CH3CHCH(ads) → CH3CCH(ads) + H(ads) on NiSi(010) (Ni/Si termination, b < a < c) was studied in rev-vdW-DF2, where its C-H distance in the transition state (breaking bond) equals 1.54 Å, its magnitude of the transition state's imaginary frequency (rigid slab) equals 1015 cm-1, its net Bader charge on the adsorbate in the transition state equals -1.58 e and its zero-point correction to the forward barrier equals -0.15 eV. Within PBEsol on HSE06 geometries, Be on C's site in 4H-SiC (P63mc) (4H polytype, charge +1, spin 3/2, on the quasi-cubic site of C, about C3v symmetry, nucleus: Si with 4 C at 1.87 to 1.90 Å, 4.76 Å from the atom with the most spin, mean of 3 alike) (remark: this charge is never the stable one; the isotropic part lacks core polarization) is found to have an isotropic ²⁹Si hyperfine coupling a of -4.82 MHz and an axial ²⁹Si hyperfine coupling b (A∥ = a + 2b) of -1.13 MHz. Within PBEsol, Sc-doped wurtzite Zn0.67Mg0.33O with Sc on 12.5% of cation sites and charge-compensating vacancies on 6.25% of cation sites (σ = 0, single SQS configuration, Zn23Mg16Sc6O48) (remark: not checked against measurements) is found to have a lattice constant a of 3.329 Å and a lattice constant c of 5.005 Å. The reaction Ti(NMe2)4 → Ti(NMe2)3* + NMe2* (dissociative adsorption) on uncovered Pd(111) surface (1.05 nm² surface cell) was studied in r2SCAN+rVV10 (remark: crowded by its periodic images; r2SCAN+rVV10's magnetism here may be an artefact; the saddle may be that of another motion), where its zero-point correction to the activation barrier (from the adsorbed state) equals -0.09 eV and its zero-point correction to the transition-state energy (relative to the separated reactants) equals -0.09 eV. Within PBEsol, the C–Be complex (CB–BeB) in hexagonal BN (at the measured lattice, charge -1, Cs symmetry, atom: the defect's C, with 3 N as neighbours) is found to have a single-atom (Einstein) wavenumber (stiffest axis, with all other atoms held) of 1201 cm-1. Interstitial Fe in Ta3N5 (Cmcm) was studied in HSE06, where its distance from the Fe atom to its nearest neighbour, N (charge +4) equals 1.86 Å, its distance from the Fe atom to its nearest neighbour, N (charge +3) equals 2.17 Å, its distance from the Fe atom to its nearest neighbour, N (charge +2) equals 2.24 Å and its distance from the Fe atom to its nearest neighbour, N (charge +1) equals 2.25 Å. The band of the bend of OH bonded to Hf (mixed with the torsion of OH bonded to Si; the higher in wavenumber of 2 such; one mode per cell) at the reacting site after the step O-Hf(C5H5)(OH)2* + H2O → O-Hf(OH)3* + CpH (earlier: HfCp(NMe2)3 binds at O-H and loses NMe2 as HNMe2, then H2O replaces the grafted group's NMe2 with OH, releasing HNMe2 (twice)) on α-cristobalite SiO2(101) with 4.9 single silanols per nm² (1.6 nm² cell) was studied in r2SCAN+rVV10 (remark: such values missed their lab check in r2SCAN+rVV10; the product may have lower forms; less sure, as it couples to atoms that were held), where its harmonic wavenumber equals 649 cm-1 and its harmonic wavenumber with D in place of H equals 481 cm-1. Within a collision-limit estimate on r2SCAN-D4//PBE0-D3(BJ), the gas-phase reaction InH2(SiH3) → InH2 + SiH3 (remark: not checked against measurements) is found to have a log10 of an upper bound on the high-pressure rate constant in s⁻¹ (200 °C) of -9.8, a log10 of an upper bound on the high-pressure rate constant in s⁻¹ (300 °C) of -5.2 and a log10 of an upper bound on the high-pressure rate constant in s⁻¹ (400 °C) of -1.9.